DFT results

## WOsSi (Pnma)
r2SCAN results
magnetic moment: 0.0 μB/atom

## rhombohedral TlOBr (#166)
HSE06 results
calculated band gap: 1.2 eV

## tetragonal ZnSn4O2(BO3)2 (#81)
r2SCAN with independent particles and HSE06's gap, at long wavelengths results
long-wave birefringence by independent particles: 0.073
long-wave refractive index by independent particles: 2.03

## monoclinic Ca3SbH(BH4)2 (#4), spin-unpolarized
r2SCAN results
formation energy: -0.6 eV/atom

## Rb6HgTe4 (P63mc)
r2SCAN+rVV10, an upper bound results
depth of the polar well: 23.7 meV per atom
barrier to reversing the polarisation: 23.7 meV per atom

## orthorhombic Na3AgTe2 (#72)
rev-vdW-DF2 results
volume: 32 Å³/atom

## tetragonal Li2AgH2 (#139)
r2SCAN results
volume: 10 Å³/atom

## orthorhombic Sr3In2P4 (#58)
r2SCAN results
static dielectric constant: 16

## NaLi3I4 (P3m1)
r2SCAN+rVV10 results
static dielectric constant: 5

## hexagonal MgAu3 (#194)
r2SCAN results
formation energy: -0.4 eV/atom

## orthorhombic Cs2TeS2 (#36)
r2SCAN+rVV10 results
change of the mean refractive index with pressure: 103.09 10⁻³ per GPa
largest stress-optic coefficient: 99.44 per TPa
largest acousto-optic figure of merit for longitudinal sound: 365.2 10⁻¹⁵ s³/kg
largest Brillouin figure n⁷p²/ρv: 6028.9 10⁻⁹ m² s/kg

## hexagonal LiAu5 (#189)
r2SCAN results
volume: 17 Å³/atom

## rhombohedral GaRh3O6 (#146)
DD-r2SCANH with spin-orbit coupling results
calculated band gap: 2.4 eV

## monoclinic CuMnO2 (#12)
r2SCAN+U results
density: 5.40 g/cm³
energy above competing phases: -20 meV/atom
expt.: density 5.3 g/cm³ (crednerite)

## trigonal Ag5AlO2 (#164)
isotropic Eliashberg theory in PBEsol results
superconducting temperature by isotropic Eliashberg theory: 0.0 K

## monoclinic MoO3·H2O (#14)
r2SCAN+rVV10 results
remark: without LO-TO splitting
highest zone-center phonon: 3580 cm-1